Calculated properties

- orthorhombic AlBTa (Cmcm): r2SCAN meta-GGA lattice parameter along the a axis 3.316 Å, unit-cell parameter b 14.57 Å, lattice constant c 3.091 Å, theoretical density 9.733 g/cm3, average nearest-neighbor distance ⟨d_NN⟩ 2.227 Å, average distance between Al and its 9 nearest neighbours 2.706 Å
- tetragonal AuCdCs2I (P4/nmm), at p = 4 GPa: DFT (PBEsol) lattice parameter along the a axis 4.697 Å, lattice constant c 15.06 Å, theoretical density 7.016 g/cm3, average nearest-neighbor distance ⟨d_NN⟩ 3.236 Å, shortest center-to-vertex distance in the Au coordination polyhedron 2.795 Å, longest center-to-vertex distance in the Au coordination polyhedron 2.795 Å
- orthorhombic In2S (Cmcm), under biaxial strain of -1.5% in the (001) plane: r2SCAN meta-GGA lattice parameter along the a axis 3.896 Å, unit-cell parameter b 12.42 Å, lattice constant c 5.972 Å, theoretical density 6.015 g/cm3, average nearest-neighbor distance ⟨d_NN⟩ 2.728 Å, shortest center-to-vertex distance in the S coordination polyhedron 2.693 Å [observed: unstrained In2S (phase not stated): density = 5.87 g/cm³]
- tetragonal Cs2I4Mg (I4/mmm): r2SCAN meta-GGA lattice parameter along the a axis 5.879 Å, lattice constant c 18.95 Å, theoretical density 4.046 g/cm3, average nearest-neighbor distance ⟨d_NN⟩ 3.204 Å